Crystal, Case, Theory, Remark, Shortest bond length Si-Si [Å], Longest bond length Si-Si [Å], Bond length Si-Cl (to the adsorbate) [Å]
p(2×2) asymmetric-dimer reconstruction of clean Si(100), "surface Si atom (bonded to 3 Si, and to Cl of the adsorbate; 0.5 Å below the adsorbate-free surface's top heavy atom) beside intact adsorbed SiMe3Cl, surface coverage 0.85 nm⁻²", r²SCAN+rVV10, "at best metastable, as a reacted form is lower", 2.35, 2.41, 2.44